crystal	symmetry	system	lab value	functional	remark	result
akimotoite (magnesium metasilicate)	-	+3% uniaxial strain along [0001]	unstrained MgSiO3 (enstatite, Pbca): band gap 8.8 eV (300 K, normal-incidence specular reflectance)	SOGGA	-	computed Eg 5.73 eV
In2SeS	Cm	+1% uniaxial strain along [010]	-	r²SCAN+D3(BJ)	-	strain energy per atom 0.433 meV/atom; uniaxial tensile stress (negative in compression) 0.552 GPa
LuMgNO	P4/mmm	+2% biaxial strain in the (110) plane	-	DFT-PBEsol	doubtful	direction-averaged optical dielectric constant 7.332; mean long-wavelength refractive index 2.708
Ga6N2P3As	P3m1	+3% biaxial strain in the (0001) plane	-	DFT-PBEsol	-	DOS near EF (about ±0.4 eV) 0.062 states/eV per atom; strain energy per atom 18.22 meV/atom; avg. in-plane stress (+ = tension) 5.344 GPa
Ba2HfS2Se2	I4/mmm	-	-	DFT-PBEsol	-	lowest Γ-point phonon frequency excluding acoustic modes (imaginary reported as negative) 54.42 cm^-1
PbSn	R-3m	-3% uniaxial strain along [1-100]	-	PET-OMat-S (machine-learned potential)	without LO-TO splitting	highest phonon wavenumber at q = 0 (without LO–TO splitting) 157 cm^-1
CoInSi	P21/m	-	-	DFT-PBEsol	-	mean In-site bond distance (CN = 10) 2.862 Å
LiAgGa2S4	I-4	on the lattice of LiAgGa2Se4	-	DFT-HSE06	-	computed Eg 2.65 eV
Sc4Ga3N7	R3m	on the lattice of Sc4In3N7	-	HISS	-	computed direct band gap 2.865 eV
Heusler FeCo2Ge	-	+1.6% uniaxial strain along [111]	-	MS0	-	volume per atom 11.6 Å³ per atom
NbMnGa	I4mm	-	-	DFT-r2SCAN	doubtful: it relaxed to a cell whose proportions differ from the given one's by over 8%	lowest Γ-point phonon frequency excluding acoustic modes (imaginary reported as negative) 182.8 cm^-1
Hg6S2Se3Te	P3m1	-	-	DFT-r2SCAN	-	lowest Γ-point phonon frequency excluding acoustic modes (imaginary reported as negative) 13.69 cm^-1
AgZr6Al	P4/mmm	-	-	EAM (force field)	without LO-TO splitting	highest phonon wavenumber at q = 0 (without LO–TO splitting) 213 cm^-1
Cd2BeZnS3Se	Pm	-	-	mBEEF	-	hole conductivity effective mass (directional harmonic mean) 0.474 m₀; ΔH_mix relative to Cd2Zn2S3Se (Amm2) and Cd2Be2S3Se (Amm2) 13.55 meV/atom
B2NP	P3m1	+1% biaxial strain in the (10-10) plane	-	DFT-HSE06	-	computed direct band gap 1.739 eV; strain energy per atom 3.268 meV/atom; avg. in-plane stress (+ = tension) 6.021 GPa
Pd4Cu	Fmmm	-	-	WC	-	computed Eg 0.00 eV